When Zn incorporated on the La sublattice in hexagonal lanthanum sesquioxide (P-3m1, #164) (charge +2, spin 3/2, about C3v symmetry, nucleus: La with 7 O at 2.30 to 2.70 Å, 2.7 Å from the atom with the most spin, mean of 3 alike) is calculated with r2SCAN on HSE06 geometries (remark: a lower, rearranged state exists; the ground state is unsure; the isotropic part lacks core polarization), the isotropic ¹³⁹La hyperfine coupling a is -1.71 MHz and the axial ¹³⁹La hyperfine coupling b (A∥ = a + 2b) is 10.2 MHz.